Calculated properties

zirconium dodecaboride in Fm-3m, cubic, +2% (001) biaxial strain, out-of-plane dimension fixed by OFR2 → density of states within about 0.4 eV of the Fermi level 0.105 states/eV per atom, energy relative to the unstrained cell 10.33 meV/atom, mean in-plane stress, positive in tension 10.56 GPa
CaMgMn4O10 in Amm2, orthorhombic by vdW-DF-cx (remark: not the ground state) → density of states within about 0.4 eV of the Fermi level 0.303 states/eV per atom, spin polarisation near the Fermi level 53.27 %, largest spin moment on one atom 2.505 μB
Pt4Ni3PdAu4Al4 in I4mm, tetragonal, constrained to the Pt4Ni3PdAu4Ga4 lattice by GGA-PBEsol → density of states within about 0.4 eV of the Fermi level 0.362 states/eV per atom
Nb8Sn3AuC4 in Imm2, orthorhombic, external pressure of 6 GPa by optB86b-vdW → density of states within about 0.4 eV of the Fermi level 0.500 states/eV per atom
Sc7Ge2Te2 in Imm2, orthorhombic, uniaxial strain ∥ [001]: +1.5% by r2SCAN-L → density of states within about 0.4 eV of the Fermi level 0.958 states/eV per atom
GdSn3 in P4/mmm, tetragonal, uniaxial strain ∥ [110]: -0.5% by GGA-PBEsol → density of states within about 0.4 eV of the Fermi level 0.861 states/eV per atom, largest spin moment on one atom 6.955 μB, energy relative to the unstrained cell 0.097 meV/atom, uniaxial stress, positive in tension -0.337 GPa
Hf2Te in C2/m, +2% biaxial strain in the (001) plane by r2SCAN+SOC → density of states within about 0.4 eV of the Fermi level 0.669 states/eV per atom
HfZrCu2Ga2 in P-6m2, hexagonal, ordered, space group P-6m2, 25% unlike pairs by r2SCAN+rVV10 → density of states within about 0.4 eV of the Fermi level 0.467 states/eV per atom
Bi3MnFeSb3O14 in R-3m, rhombohedral by r²SCAN (remark: not the ground state) → density of states within about 0.4 eV of the Fermi level 0.130 states/eV per atom, spin polarisation near the Fermi level -98.33 %, largest spin moment on one atom 4.493 μB
Cr2HfZr2S8 in C2/m, monoclinic by r²SCAN → density of states within about 0.4 eV of the Fermi level 0.199 states/eV per atom, spin polarisation near the Fermi level 63.11 %, largest spin moment on one atom 3.605 μB
InGaAlSb3 in Cm, monoclinic by HSE → density of states within about 0.4 eV of the Fermi level 0.365 states/eV per atom
MnGe2 in I4/mcm, tetragonal by DFT-LDA → density of states within about 0.4 eV of the Fermi level 0.824 states/eV per atom, largest spin moment on one atom 0.000 μB
MnCdNi2 in I4/mmm, tetragonal, constrained to the MnCdAl2 lattice by HSE → density of states within about 0.4 eV of the Fermi level 0.301 states/eV per atom, largest spin moment on one atom 4.474 μB
Fe4CoNi3B4 in Amm2, orthorhombic by SOGGA → density of states within about 0.4 eV of the Fermi level 0.760 states/eV per atom, spin polarisation near the Fermi level -27.54 %, largest spin moment on one atom 2.118 μB
TaMo3Se6Te2 in Cm, monoclinic, +2% strain along [100], no Poisson relaxation by r²SCAN → density of states within about 0.4 eV of the Fermi level 0.376 states/eV per atom
Pd8Se7S in P1, triclinic, external pressure of 1.5 GPa by r²SCAN (remark: doubtful: the average over energy may be far from the value at the Fermi level itself, and can even change the other way) → density of states within about 0.4 eV of the Fermi level 0.336 states/eV per atom